Simulation summary

formula  symmetry  system  method  remark  result
ScCu₄P₂ (scandium copper phosphide)  P4₂/mnm  neutral phosphorus vacancy (VP), 28-atom cell  HISS  -  density of states within about 0.4 eV of the Fermi level 0.216 states/eV per atom
TaCuAl₆ intermetallic  P4/mmm  neutral oxygen interstitial (Oᵢ), 32-atom cell  rMS-RPBEl  -  density of states within about 0.4 eV of the Fermi level 0.455 states/eV per atom
TaNb₂Rh₃ intermetallic  P4/mmm  -  PBEsol  -  density of states within about 0.4 eV of the Fermi level 0.793 states/eV per atom
Ti₂MoCo₆Ni₃ intermetallic  R3m  -  vdW-DF-cx  -  density of states within about 0.4 eV of the Fermi level 0.979 states/eV per atom
VIr₂Co intermetallic  P4/mmm  vanadium-site titanium (Ti_{V}), 1 in 8  HSE12s  -  density of states within about 0.4 eV of the Fermi level 0.355 states/eV per atom
HfZr₃N (hafnium zirconium nitride)  Pm3̄m  -  r2SCAN  -  density of states within about 0.4 eV of the Fermi level 0.811 states/eV per atom
CaCu₈As₄ (calcium copper arsenide)  I4/m  -  r2SCAN  -  density of states within about 0.4 eV of the Fermi level 0.296 states/eV per atom
tetragonal yttrium disilicide  -  -  SCAN+rVV10  -  density of states within about 0.4 eV of the Fermi level 0.417 states/eV per atom
PbSn₂HgTe₄ (lead tin mercury telluride)  Pmmm  -  r2SCAN  doubtful  density of states within about 0.4 eV of the Fermi level 0.242 states/eV per atom
Nb6WIr  Amm2  V substituting for Nb (site 1 of 4), 1 in 24  HSE06  -  density of states within about 0.4 eV of the Fermi level 0.587 states/eV per atom
calcite-type TiBO3  R-3c  -  PBEsol  -  density of states within about 0.4 eV of the Fermi level 0.514 states/eV per atom; spin polarisation near the Fermi level 97.75 %; largest spin moment on one atom 0.784 μB
BaAuGe (barium gold germanide)  P2₁3  germanium-site antimony (SbGe), 1 in 8  r²SCAN+SOC  -  density of states within about 0.4 eV of the Fermi level 0.450 states/eV per atom